- CaGa<sub>2</sub> (P6/mmm, hexagonal): PBE+D3 theoretical band-gap energy 0.00 eV
- SiSe<sub>2</sub> (Ibam, orthorhombic), using the SiS<sub>2</sub> cell parameters: PBE+D3 theoretical band-gap energy 1.06 eV; vs lab value: unstrained SiSe2 (phase not stated): band gap 2.4 eV
- ordered W<sub>0.5</sub>Mo<sub>0.5</sub>S<sub>2</sub>, 2D slab, uniaxially strained in-plane by +1.5%, normal to a shortest lattice vector: HSE06@PBE theoretical band-gap energy 2.34 eV
- h-BN: GW (G0W0@PBE) theoretical band-gap energy 5.08 eV; vs lab value: band gap 5.9 eV (h-BN, approximate)